First-principles data

NaNiO2 (sodium nickel dioxide) (P6_3/mmc, #194) by DFT-PBEsol → calculated band gap 0.00 eV
MgSnO2 (P4mm, #99) by GW (G0W0@PBE) → calculated band gap 2.49 eV